Calculations on Rb2Cu2AuBr6 (C2/m) with r²SCAN+rVV10 yield an average Bader volume of Rb of 29.6 Å3, an average Bader volume of Cu of 15.9 Å3, an average Bader volume of Au of 24.2 Å3 and an average Bader volume of Br of 35.8 Å3. Calculations on MgCd2OsO6 (P21/c) with r2SCAN yield an average Bader volume of Mg of 4.6 Å3, an average Bader volume of Cd of 13.6 Å3, an average Bader volume of Os of 9.7 Å3 and an average Bader volume of O of 11.9 Å3. With r2SCAN, we obtain for Ni₂Ba₂CsH₁₁ (I4/mmm) an average Bader volume of Cs of 38.1 Å3, an average Bader volume of Ba of 26.6 Å3, an average Bader volume of Ni of 12.2 Å3 and an average Bader volume of H of 9.5 Å3. With r2SCAN, we obtain for Ir₂Fe (C2/m) an average Bader volume of Fe of 9.5 Å3 and an average Bader volume of Ir of 15.6 Å3. With r²SCAN+U, we obtain for iron(III) phosphite (P6₃/m) an average Bader volume of Fe of 7.6 Å3, an average Bader volume of H of 11.0 Å3, an average Bader volume of P of 3.6 Å3 and an average Bader volume of O of 16.0 Å3. With r2SCAN, we obtain for PdPbRbF₆ (Imma) an average Bader volume of Rb of 28.0 Å3, an average Bader volume of Pb of 21.4 Å3, an average Bader volume of Pd of 12.4 Å3 and an average Bader volume of F of 15.9 Å3. Calculations on Ni₄NbGe₂ (P4₂/mnm) with r2SCAN yield an average Bader volume of Nb of 14.8 Å3, an average Bader volume of Ni of 11.3 Å3 and an average Bader volume of Ge of 14.3 Å3. With r²SCAN+rVV10, we obtain for C₁₂H₉BrN₂ (P1̄) an average Bader volume of C of 10.2 Å3, an average Bader volume of H of 5.9 Å3, an average Bader volume of N of 14.3 Å3 and an average Bader volume of Br of 43.4 Å3. Calculations on PaOBr (R3̄m) with r²SCAN+rVV10 yield an average Bader volume of Pa of 20.6 Å3, an average Bader volume of O of 11.6 Å3 and an average Bader volume of Br of 34.4 Å3. Calculations on NaTl3Be2F8 (P-3m1) with r2SCAN yield an average Bader volume of Na of 7.9 Å3, an average Bader volume of Tl of 27.3 Å3, an average Bader volume of Be of 1.3 Å3 and an average Bader volume of F of 14.9 Å3. With r2SCAN, we obtain for Na2MnSe3 (C2/m) an average Bader volume of Na of 9.5 Å3, an average Bader volume of Mn of 10.6 Å3 and an average Bader volume of Se of 34.1 Å3. Calculations on C₃₈H₃₀S₂ (P1̄) with r²SCAN+rVV10 yield an average Bader volume of C of 10.3 Å3, an average Bader volume of H of 7.1 Å3 and an average Bader volume of S of 27.2 Å3.